Computed values

| Compound | Space group | System | Theory | Remark | Result |
|---|---|---|---|---|---|
| PdPtSi$_{2}$ | P4mm, no. 99 | -1% uniaxial strain along [100] | SOGGA | - | N(E) within ~0.2 eV of E$_{F}$ 0.187 states/eV per atom; average band velocity magnitude at E$_{F}$ 7.327 10⁵ m/s; energy relative to the unstrained structure 0.497 meV per atom; uniaxial normal stress (compression negative) -1.003 GPa |
| Pb2Si5C | P3m1 | - | v2-sregTM | - | N(E) within ~0.2 eV of E$_{F}$ 0.301 states/eV per atom |
| Al$_{3}$MoRu$_{2}$ | P4/mmm, no. 123 | - | r2SCAN+rVV10 | - | N(E) within ~0.2 eV of E$_{F}$ 0.503 states/eV per atom |
| ZrVCu$_{2}$Sn$_{4}$ | P4mm, no. 99 | - | PBEsol | - | N(E) within ~0.2 eV of E$_{F}$ 0.440 states/eV per atom; G$_{Hill}$ 46.21 GPa; polycrystalline Young's modulus (Hill) 121.3 GPa; elastic tensor component C$_{11}$ 169.9 GPa; elastic tensor component C$_{12}$ 87.78 GPa; elastic tensor component C$_{13}$ 75.89 GPa |
| Nb$_{5}$Mn$_{3}$ | P4/mmm, no. 123 | - | PBEsol | - | N(E) within ~0.2 eV of E$_{F}$ 0.539 states/eV per atom |
| B1 yttrium monotelluride | - | - | PBEsol+SOC | - | N(E) within ~0.2 eV of E$_{F}$ 0.554 states/eV per atom; average band velocity magnitude at E$_{F}$ 8.100 10⁵ m/s |
| Ba2SbSiAs | P21/m | - | TASK | doubtful | N(E) within ~0.2 eV of E$_{F}$ 0.115 states/eV per atom |
| platinum monoboride (PtB) | I4/mmm, no. 139 | +5.4% shear strain between [110] and [001] | r2SCAN-L | - | N(E) within ~0.2 eV of E$_{F}$ 0.104 states/eV per atom |
| Ni$_{2}$Ag$_{2}$In$_{5}$Bi | P3m1, no. 156 | +3% biaxial strain in the (0001) plane, other dimensions held | r2SCAN+rVV10 | - | N(E) within ~0.2 eV of E$_{F}$ 0.462 states/eV per atom; energy relative to the unstrained structure 20.18 meV per atom; mean in-plane stress (negative in compression) 4.736 GPa |
| In4Bi3Sb | I4mm | - | LDA (VWN) | - | N(E) within ~0.2 eV of E$_{F}$ 0.272 states/eV per atom |
| Cu$_{3}$Sn | P6$_{3}$/mmc, no. 194 | +2.4% biaxial strain in the (11-20) plane | LAK | - | N(E) within ~0.2 eV of E$_{F}$ 0.277 states/eV per atom |
| Sc$_{2}$ZnAl | P4/mmm, no. 123 | - | r2SCAN | - | N(E) within ~0.2 eV of E$_{F}$ 0.586 states/eV per atom; average band velocity magnitude at E$_{F}$ 3.640 10⁵ m/s; G$_{Hill}$ 50.50 GPa; polycrystalline Young's modulus (Hill) 125.8 GPa; Poisson's ratio (Hill) 0.245; longitudinal sound velocity v$_{l}$ (polycrystalline) 6.105 km s⁻¹ |
| CoAg$_{2}$Cu$_{2}$ | I4/mmm, no. 139 | +2% biaxial strain in the (001) plane, other dimensions held | r2SCAN | - | N(E) within ~0.2 eV of E$_{F}$ 0.398 states/eV per atom; spin polarization near E$_{F}$ -28.24 %; maximum spin magnetic moment on a single atom 1.887 Bohr magnetons; element-resolved orbital moment for the most magnetic element 0.088 Bohr magnetons; energy relative to the unstrained structure 8.907 meV per atom; mean in-plane stress (negative in compression) 4.839 GPa |
| IrCu$_{5}$ | R32, no. 155 | -0.75% biaxial strain in the (10-10) plane | HSE06 | - | N(E) within ~0.2 eV of E$_{F}$ 0.295 states/eV per atom; energy relative to the unstrained structure 1.008 meV per atom; mean in-plane stress (negative in compression) -1.769 GPa |
| Co$_{3}$Pd$_{2}$Ge$_{3}$ | P3m1, no. 156 | - | PBEsol | - | N(E) within ~0.2 eV of E$_{F}$ 0.776 states/eV per atom; spin polarization near E$_{F}$ -11.62 %; maximum spin magnetic moment on a single atom 1.211 Bohr magnetons |
| VTa$_{2}$Si$_{2}$ | P4/mbm, no. 127 | - | r2SCAN | - | N(E) within ~0.2 eV of E$_{F}$ 0.634 states/eV per atom |
| SnZrSe$_{2}$Te$_{2}$ | C2/m, no. 12 | - | LDA | - | N(E) within ~0.2 eV of E$_{F}$ 0.476 states/eV per atom |
| LaY$_{2}$B$_{6}$ | R$\bar{3}$m, no. 166 | +3% biaxial strain in the (0001) plane, other dimensions held | HSEsol | - | N(E) within ~0.2 eV of E$_{F}$ 0.339 states/eV per atom |
| Ge$_{2}$TiTe$_{4}$ | C2/m, no. 12 | - | GAM | doubtful: the average over energy may be far from the value at the Fermi level itself, and can even change the other way | N(E) within ~0.2 eV of E$_{F}$ 0.367 states/eV per atom |
| ScNi$_{4}$Zn | F$\bar{4}$3m, no. 216 | -0.75% biaxial strain in the (001) plane | HSE06 | - | N(E) within ~0.2 eV of E$_{F}$ 0.390 states/eV per atom; energy relative to the unstrained structure 0.976 meV per atom; mean in-plane stress (negative in compression) -1.713 GPa |
| SrAgAs | P$\bar{6}$m2, no. 187 | - | revTPSS | - | N(E) within ~0.2 eV of E$_{F}$ 0.194 states/eV per atom; average band velocity magnitude at E$_{F}$ 3.695 10⁵ m/s |
| CrIn | P4/nmm | - | LDA | not the ground state; doubtful | N(E) within ~0.2 eV of E$_{F}$ 0.999 states/eV per atom; average band velocity magnitude at E$_{F}$ 3.502 10⁵ m/s |
| Ta$_{4}$InC$_{2}$As | P$\bar{6}$m2, no. 187 | - | r2SCAN+SOC | - | N(E) within ~0.2 eV of E$_{F}$ 0.361 states/eV per atom |
| CrRuFeAl | F-43m | - | TM | - | N(E) within ~0.2 eV of E$_{F}$ 0.766 states/eV per atom; average band velocity magnitude at E$_{F}$ 1.435 10⁵ m/s; spin polarization near E$_{F}$ 94.78 %; maximum spin magnetic moment on a single atom 1.205 Bohr magnetons |
| L21 FeCo$_{2}$Ga | - | - | HSE06 | - | N(E) within ~0.2 eV of E$_{F}$ 0.566 states/eV per atom; spin polarization near E$_{F}$ -55.96 %; maximum spin magnetic moment on a single atom 3.085 Bohr magnetons |
| CuFeP$_{2}$ | P2$_{1}$/m, no. 11 | - | PBEsol | - | N(E) within ~0.2 eV of E$_{F}$ 0.399 states/eV per atom |
| Ir$_{3}$Co$_{4}$ | R3m, no. 160 | +2% uniaxial strain along [1-100] | r2SCAN | - | N(E) within ~0.2 eV of E$_{F}$ 0.953 states/eV per atom; spin polarization near E$_{F}$ -41.22 %; maximum spin magnetic moment on a single atom 2.034 Bohr magnetons |
| Ca$_{4}$AgGeN$_{2}$ | Amm2, no. 38 | - | rSCAN | - | N(E) within ~0.2 eV of E$_{F}$ 0.151 states/eV per atom |
| NiAgPd$_{2}$In$_{2}$ | P3m1, no. 156 | -2% biaxial strain in the (11-20) plane | r2SCAN | - | N(E) within ~0.2 eV of E$_{F}$ 0.410 states/eV per atom; energy relative to the unstrained structure 9.445 meV per atom; mean in-plane stress (negative in compression) -4.918 GPa |
| MgSc2Fe | P4/mmm | -2% biaxial strain in the (001) plane | HSE06 | doubtful | N(E) within ~0.2 eV of E$_{F}$ 0.171 states/eV per atom; average band velocity magnitude at E$_{F}$ 3.681 10⁵ m/s |
| Ti$_{3}$V$_{2}$Hf$_{3}$ | Immm, no. 71 | - | r2SCAN | - | N(E) within ~0.2 eV of E$_{F}$ 1.828 states/eV per atom |
| Ni3Te4 | C2/m | - | PBEsol | - | N(E) within ~0.2 eV of E$_{F}$ 0.558 states/eV per atom |